{"formula": "ZnSnBr6", "case": "sheet, +1% biaxial strain in its plane", "xc": "PW91", "CBM depth below vacuum [eV]": 5.2}
{"formula": "ordered Cd₀.₂₅Zn₀.₇₅O", "case": "ultrathin sheet", "xc": "GGA-PBEsol", "remark": "doubtful", "CBM depth below vacuum [eV]": 4.4}
{"formula": "AlOCl", "case": "ultrathin sheet, lattice fixed to that of FeOCl", "xc": "GGA-PBE", "CBM depth below vacuum [eV]": 2.3}
{"formula": "BiSc3SeTe5", "case": "sheet", "xc": "HSE03", "remark": "doubtful", "CBM depth below vacuum [eV]": 4.1}
{"formula": "GeSb₂Se₄", "case": "ultrathin sheet", "xc": "HSE", "remark": "doubtful", "CBM depth below vacuum [eV]": 4.7}
{"formula": "TiSnS₄", "case": "ultrathin sheet, under an in-plane biaxial strain of +1.2%", "xc": "GGA-PBE", "CBM depth below vacuum [eV]": 6.3}
{"formula": "BiSb₃Se₂Te₄", "case": "ultrathin sheet, +1% uniaxial strain along the shortest lattice vector, other dimensions fixed", "xc": "HSE06@PBE", "CBM depth below vacuum [eV]": 4.2}
{"formula": "BiInSeTe₂", "case": "ultrathin sheet", "xc": "GGA-PBEsol", "remark": "doubtful", "CBM depth below vacuum [eV]": 4.4}
{"formula": "MnTiCl₆", "case": "ultrathin sheet, under an in-plane biaxial strain of -2.4%", "xc": "GGA-PBEsol", "CBM depth below vacuum [eV]": 5.5}
{"formula": "VS2", "case": "sheet, +3% biaxial strain in its plane", "xc": "r²SCAN", "CBM depth below vacuum [eV]": 6.0}
{"formula": "As₂O₃", "case": "ultrathin sheet", "xc": "GGA-PBEsol", "CBM depth below vacuum [eV]": 2.3}
{"formula": "Bi₂SSeTe", "case": "ultrathin sheet, under an in-plane biaxial strain of -0.75%", "xc": "GGA-PBEsol", "remark": "doubtful", "CBM depth below vacuum [eV]": 4.6}
{"formula": "Mo2SSe3", "case": "sheet", "xc": "r²SCAN", "remark": "doubtful", "CBM depth below vacuum [eV]": 3.8}
{"formula": "ordered TiS₀.₅Se₁.₅", "case": "ultrathin sheet, lattice fixed to that of Sn₂SSe₃", "xc": "RPBE", "CBM depth below vacuum [eV]": 5.2}
{"formula": "WSSe", "case": "ultrathin sheet", "xc": "GGA-PBE", "remark": "doubtful", "CBM depth below vacuum [eV]": 4.1}
{"formula": "Na₂H₆SnS₆", "case": "ultrathin sheet", "xc": "GGA-PBEsol", "CBM depth below vacuum [eV]": 3.0}
{"formula": "WS₂", "case": "ultrathin sheet", "xc": "LAK", "CBM depth below vacuum [eV]": 4.0}
{"formula": "As₂Se₃", "case": "ultrathin sheet", "xc": "GGA-PBE", "CBM depth below vacuum [eV]": 4.5}
{"formula": "GeS", "case": "sheet, +2.4% biaxial strain in its plane", "xc": "HSE06@PBE", "CBM depth below vacuum [eV]": 3.1}
{"formula": "GeSb₂Se₂Te₂", "case": "ultrathin sheet, uniaxial Δa/a_0 = +0.75%, with a the shortest lattice vector", "xc": "WC", "remark": "doubtful", "CBM depth below vacuum [eV]": 5.2}
{"formula": "CdBi₂SnS₆", "case": "ultrathin sheet", "xc": "optB88-vdW", "remark": "doubtful", "CBM depth below vacuum [eV]": 5.8}
{"formula": "W2MoS3Se3", "case": "sheet, +2% biaxial strain in its plane", "xc": "GGA-PBE", "remark": "doubtful", "CBM depth below vacuum [eV]": 4.0}
{"formula": "WMoS₂Se₂", "case": "ultrathin sheet", "xc": "optB86b-vdW", "CBM depth below vacuum [eV]": 4.2}
{"formula": "ZrSeTe", "case": "ultrathin sheet", "xc": "PW91", "remark": "doubtful", "CBM depth below vacuum [eV]": 5.3}
{"formula": "InSe", "case": "ultrathin sheet, uniaxial Δa/a_0 = +4%, with a the shortest lattice vector", "xc": "HSE", "CBM depth below vacuum [eV]": 3.6}
{"formula": "Bi₃SbTe₆", "case": "ultrathin sheet, under an in-plane biaxial strain of +3%", "xc": "GGA-PBEsol", "CBM depth below vacuum [eV]": 4.8}
{"formula": "GeSe", "case": "sheet, +0.75% biaxial strain in its plane", "xc": "PW91", "CBM depth below vacuum [eV]": 3.5}
{"formula": "SnPt₂S₂Te₃Se", "case": "ultrathin sheet, uniaxial Δa/a_0 = +1.2%, with a the shortest lattice vector", "xc": "r²SCAN", "remark": "doubtful", "CBM depth below vacuum [eV]": 4.2}
{"formula": "Bi₂S₃", "case": "ultrathin sheet", "xc": "vdW-DF", "CBM depth below vacuum [eV]": 5.5}
{"formula": "Mo3S5Te", "case": "sheet, +2% biaxial strain in its plane", "xc": "GGA-PBE", "remark": "doubtful", "CBM depth below vacuum [eV]": 4.0}
{"formula": "SnZnSe₂", "case": "ultrathin sheet", "xc": "PBE0@PBE", "remark": "doubtful", "CBM depth below vacuum [eV]": 4.3}
{"formula": "SnSe₂", "case": "ultrathin sheet", "xc": "GGA-PBE", "CBM depth below vacuum [eV]": 5.3}